Simulation summary

Calculations on Zr3Si3N8 (R-3m, no. 166) with HSE06@PBE yield a calculated electronic band gap of 2.35 eV.
Calculations on magnesite (MgCO3) (R-3c) with SCAN yield a calculated electronic band gap of 5.76 eV.